First-principles data

## Cl* on Si-terminated NbSi2(10-12) with N preadsorbed at a coverage of 3.9 nm⁻², supercell area of 1.53 nm²
rev-vdW-DF2 results
remark: the surface itself rearranges; the layer rearranges into a lower form than its reference; the search may have missed a lower arrangement of the layer
nearest-neighbour Cl_ads–Si_surf distance: 2.19 Å
nearest-neighbour Cl_ads–Nb_surf distance: 2.65 Å

## clean TiN(100) surface, one impact of a neutral 5 eV H atom, incidence along the surface normal, lateral distance 1.08 Å to an N at the top and 1.12 Å to a Ti 0.2 Å below the top, slab temperature 0 K, at peak projectile force
r²SCAN molecular dynamics results
remark: one trajectory, not a mean; leaves out the loss to the electrons, which may be larger
force F exerted on the projectile: 16.7 eV/Å
internuclear distance between the projectile and the closest N atom: 1.09 Å
depth z of the projectile (z = 0 at the topmost host atom, z > 0 below): -0.09 Å

## molybdenum carbide (MoC) in P-6m2, potassium diffusion by exchange with a vacancy, substitutional on the Mo site, paired with V_Mo
optB86b-vdW on r²SCAN geometries results
remark: the same calculation in r2SCAN missed its lab check
activation energy of diffusion at a fixed vacancy concentration: 1.49 eV

## gas-phase dissociative electron attachment e⁻ + SbMe2Ph → SbMePh⁻ + CH3
r²SCAN-D4//ωB97X-D3(BJ) results
remark: not checked against measurements
0 K thermochemical threshold energy: 0.97 eV

## Pt(111) with adsorbed CH3CHNH
detailed balance with unit sticking on optB88-vdW//rev-vdW-DF2 results
remark: the same calculation in rev-vdW-DF2 missed its lab check on binding energies
log10 of the thermal desorption rate constant k_des in s⁻¹ at 200 °C: 4.1
log10 of the thermal desorption rate constant k_des in s⁻¹ at 300 °C: 6.5
log10 of the thermal desorption rate constant k_des in s⁻¹ at 400 °C: 8.2

## anatase TiO2 in I41/amd, vanadium (V, which isn't a vacancy) on Ti's site, charge +2, spin 1/2, about C1 symmetry, nucleus: Ti with 6 O at 1.84 to 2.07 Å, 2.07 Å from the atom with the most spin
PBEsol on HSE06 geometries results
remark: hardly checked against measurements for such a metal; a lower, rearranged state exists
isotropic HFCC of titanium-47: 2.47 MHz
⁴⁷Ti anisotropic hyperfine coupling b (A∥ = a + 2b): -0.12 MHz

## SiBrI3 adsorbed on Mo/Si-terminated tetragonal MoSi2(110)
RPBE//rev-vdW-DF2 results
remark: the same calculation in rev-vdW-DF2 missed its lab check
Ead (negative = bound): -1.46 eV
formation energy relative to HBr(g), SiH4(g), HI(g) and H2(g): -3.85 eV

## adlayer of Cp on Al-terminated D023-ZrAl3(110), supercell area of 2.45 nm²
RPBE//rev-vdW-DF2 results
remark: not checked against measurements
average formation energy per adsorbate at a coverage of 3.7 nm⁻², relative to gas-phase CH4 and H2: 6.68 eV
average formation energy per adsorbate at a coverage of 4.1 nm⁻², relative to gas-phase CH4 and H2: 6.83 eV
average formation energy per adsorbate at a coverage of 4.5 nm⁻², relative to gas-phase CH4 and H2: 7.03 eV
average formation energy per adsorbate at a coverage of 4.9 nm⁻², relative to gas-phase CH4 and H2: 7.29 eV